Simulation summary

| formula | symmetry | system | method | remark | result |
|---|---|---|---|---|---|
| Al<sub>5</sub>Cu<sub>3</sub>NiRh | #99 | ε<sub>biax</sub> = +2% in the (100) plane, all other strains zero | HSE | - | density of states within about 0.2 eV of the Fermi level 0.244 states/eV per atom; energy relative to the unstrained cell 8.785 meV/atom; mean in-plane stress, positive in tension 5.293 GPa |
| S<sub>2</sub>Sc<sub>3</sub>Si | #71 | - | r2SCAN+D3(BJ) | - | density of states within about 0.2 eV of the Fermi level 0.287 states/eV per atom |
| Pd2Pt6In | Imm2 | +2.25% biaxial strain in the (100) plane | OFR2 | - | density of states within about 0.2 eV of the Fermi level 1.010 states/eV per atom |
| face-centered cubic silver | - | -0.75% biaxial strain parallel to (110) | HSE | - | density of states within about 0.2 eV of the Fermi level 0.237 states/eV per atom; mean Fermi velocity 16.10 10⁵ m/s; energy relative to the unstrained cell 0.031 meV/atom; mean in-plane stress, positive in tension -0.276 GPa |
| CrIr<sub>3</sub> | #221 | under uniaxial strain of +0.75% in the [111] direction | OFR2 | - | density of states within about 0.2 eV of the Fermi level 0.709 states/eV per atom; mean Fermi velocity 5.778 10⁵ m/s; spin polarisation near the Fermi level 40.45 %; largest spin moment on one atom 1.942 μB; energy relative to the unstrained cell 1.499 meV/atom; uniaxial stress, positive in tension 4.795 GPa |
| La<sub>2</sub>O<sub>2</sub>P<sub>2</sub>PdZn | #115 | - | GGA-PBEsol | - | density of states within about 0.2 eV of the Fermi level 0.443 states/eV per atom |
| Co<sub>4</sub>Ge<sub>2</sub>Ni | #166 | +1.5% biaxial strain parallel to (0001) | r²SCAN | doubtful | density of states within about 0.2 eV of the Fermi level 0.687 states/eV per atom; spin polarisation near the Fermi level -24.65 %; largest spin moment on one atom 1.442 μB; energy relative to the unstrained cell 3.171 meV/atom; mean in-plane stress, positive in tension 3.293 GPa |
| CrMoN<sub>2</sub> | #123 | P = 3 GPa | GGA-PBEsol | - | density of states within about 0.2 eV of the Fermi level 0.734 states/eV per atom; mean Fermi velocity 3.835 10⁵ m/s; spin polarisation near the Fermi level 7.76 %; largest spin moment on one atom 2.234 μB |
| Ag<sub>2</sub>AlTi | #225 | - | GGA-PBEsol | - | density of states within about 0.2 eV of the Fermi level 0.562 states/eV per atom; mean Fermi velocity 4.020 10⁵ m/s; shear modulus (Hill average) 32.48 GPa; Young's modulus (Hill average) 89.94 GPa; elastic constant C11 137.6 GPa; elastic constant C12 125.8 GPa |
| Sc3RuIr2Al3 | P-62m | - | LAK | doubtful | density of states within about 0.2 eV of the Fermi level 0.719 states/eV per atom |
| Ni<sub>7</sub>Rh | #225 | -2.4% biaxial strain parallel to (001) | v2-sregTM | - | density of states within about 0.2 eV of the Fermi level 1.327 states/eV per atom; spin polarisation near the Fermi level -66.97 %; largest spin moment on one atom 0.807 μB |
| PtCu2Al3 | P4/mmm | - | HSEsol | - | density of states within about 0.2 eV of the Fermi level 0.191 states/eV per atom |
| AgAu<sub>4</sub>Ca<sub>2</sub>Sn<sub>3</sub> | #115 | - | HSE | - | density of states within about 0.2 eV of the Fermi level 0.351 states/eV per atom |
| AsNiZr | #63 | - | vdW-DF-cx | - | density of states within about 0.2 eV of the Fermi level 0.793 states/eV per atom |
| Te (tellurium) | #221 | P = 1.5 GPa | HSE | - | density of states within about 0.2 eV of the Fermi level 0.453 states/eV per atom; mean Fermi velocity 18.97 10⁵ m/s |
| CoTa<sub>5</sub> | #123 | - | r²SCAN | - | density of states within about 0.2 eV of the Fermi level 0.928 states/eV per atom; shear modulus (Hill average) 51.32 GPa; Young's modulus (Hill average) 142.5 GPa; elastic constant C11 269.5 GPa; elastic constant C12 209.6 GPa; elastic constant C13 169.5 GPa |
| In<sub>2</sub>NaNi<sub>2</sub> | #12 | constrained to the SrNi<sub>2</sub>In<sub>2</sub> lattice | PBEsol+SOC | - | density of states within about 0.2 eV of the Fermi level 0.597 states/eV per atom |
| AlCa<sub>4</sub>Ni<sub>4</sub> | #12 | -0.75% biaxial strain parallel to (010) | HSE | - | density of states within about 0.2 eV of the Fermi level 0.365 states/eV per atom; energy relative to the unstrained cell 0.735 meV/atom; mean in-plane stress, positive in tension -0.783 GPa |
| Co<sub>3</sub>Ni<sub>2</sub>PtW<sub>2</sub> | #25 | constrained to the Fe<sub>2</sub>Co<sub>3</sub>PtNi<sub>2</sub> lattice | r2SCAN+rVV10 | - | density of states within about 0.2 eV of the Fermi level 0.733 states/eV per atom |
| BiTe | P63/mmc | - | GGA-PBEsol | doubtful | density of states within about 0.2 eV of the Fermi level 0.817 states/eV per atom; energy relative to the rocksalt structure 205.1 meV/atom |
| Li<sub>4</sub>Zn<sub>5</sub> | #139 | - | GGA-PBEsol | - | density of states within about 0.2 eV of the Fermi level 0.276 states/eV per atom |
| AlCu<sub>4</sub>Li | #12 | under uniaxial strain of +1% in the [001] direction | GGA-PBEsol | - | density of states within about 0.2 eV of the Fermi level 0.292 states/eV per atom; energy relative to the unstrained cell 0.410 meV/atom; uniaxial stress, positive in tension 1.038 GPa |
| Lu3RuGa2Zn3 | P-62m | on the lattice of Sc3RuGa2Zn3 | DFT-LDA | - | density of states within about 0.2 eV of the Fermi level 0.845 states/eV per atom |
| Cu<sub>5</sub>Ta | #189 | - | TPSS | - | density of states within about 0.2 eV of the Fermi level 0.435 states/eV per atom |